First-principles data

karrooite (magnesium dititanate), Zr replacing Ti, 1 of 12 replaced by HSEsol → calculated widest band gap in the vicinity of the Fermi level 4.539 eV, calculated highest occupied to lowest unoccupied eigenvalue gap 4.539 eV; vs experimental value: undoped MgTi2O5 (Cmcm): band gap = 3.6 eV (298 K)
orthorhombic nickel orthovanadate in Cmce, Fe replacing Ni (site 2 of 2), 1 of 6 replaced by r²SCAN+rVV10 → net spin magnetisation per cell 14 μB, maximum site-projected spin moment 3.556 μB
TiTl2LiCl6, (10-10) surface slab, thickness: approx. 12 Å, indexing: ordered cell, substitution: I for outermost Cl by PBEsol → maximum site-projected spin moment 0.805 μB
monoclinic Cd3Mg3SSe5 in Cm, Bi replacing Mg (site 2 of 3), 1 of 9 replaced by PBEsol (remark: doubtful: the moment doesn't fit the electron count, so bands are partly filled on this k-mesh) → net spin magnetisation per cell 0.750 μB, maximum site-projected spin moment 0.217 μB
Sc2S2BrI in Pmm2, sheet, 1 layer by TASK (remark: doubtful) → EA 3.97 eV
trigonal KCsSeF6 in P312, neutral interstitial K, 27-atom supercell, referenced to the pure elements by r2SCAN (remark: doubtful) → formation energy E_f -0.54 eV
tetragonal Cd7S5Se2 in I-4m2, Br replacing Se, 1 of 4 replaced by HSE06 → ΔE_sub 1.07 eV
PdCa3Ba, (10-10) surface slab, thickness t ≈ 14 Å (ordered-cell indices) by PBEsol → N(E) within ~0.2 eV of EF 0.975 states/eV per atom
InSbSeTe2, neutral Se vacancy in a sheet, 35-atom supercell by EV93 (remark: doubtful) → VBM depth below vacuum 4.73 eV
tetragonal Mg2BaGe2 in I4/mmm, Li replacing Mg, 1 of 10 replaced by optB88-vdW → ΔE_sub -0.24 eV
RuPtO4 in P21/c by AM05 → N(E) within ~0.4 eV of EF 0.497 states/eV per atom
monoclinic VMoS4 in C2/m, ultrathin sheet, 1 ML by optB88-vdW → N(E) within ~0.2 eV of EF 0.516 states/eV per atom